Simulation summary

* NbHfPbBaO₆ (F4̄3m, no. 216): LDA (remark: doubtful: it includes the strain energy of another functional's geometry) energy of mixing from Ba2HfNbO6 and Pb2HfNbO6 in the Fm-3m structure 1.276 meV/atom